Calculated properties

compound	space group	functional	formation energy [eV per atom]
RbK2LaI6	R3, rhombohedral	MS0	-1.7
Sc3Pd2Ni	P4/mmm	MACE-MPA-0 (machine-learned potential)	-0.8